Simulation summary

Q: What does r2SCAN+rVV10 with HSE06 band edges give for a CuBS2 (101) (I-42d)/MgWO4 (110) (P2/c) junction?
A: The VBM of CuBS2 relative to MgWO4 is 3.75 eV and the CBM of CuBS2 relative to MgWO4 is 1.67 eV.

Q: What does r2SCAN+rVV10 give for Nb2GaC (0001) (P6_3/mmc) on a ZrO2 (111) (Fm-3m) substrate (remark: this method failed a lab check: work of separation)?
A: The ideal work of separation is 2.06 J/m^2.

Task: estimate the r2SCAN+rVV10 with HSE06 band edges result for a Li3Sb (110) (Fm-3m)/BN (110) (F-43m) junction.
Answer: VBM of Li3Sb relative to BN 2.95 eV and CBM of Li3Sb relative to BN -1.81 eV

Task: estimate the HSE06 + spin-orbit coupling result for In0.8125Ga0.1875As0.5625P0.4375/In0.5Al0.5As0.75P0.25, strained to InP (001).
Answer: CBM of In0.5Al0.5As0.75P0.25 relative to In0.8125Ga0.1875As0.5625P0.4375 0.524 eV, VBM of In0.8125Ga0.1875As0.5625P0.4375 relative to In0.5Al0.5As0.75P0.25 0.184 eV, calculated band gap of In0.8125Ga0.1875As0.5625P0.4375 0.880 eV and calculated band gap of In0.5Al0.5As0.75P0.25 1.59 eV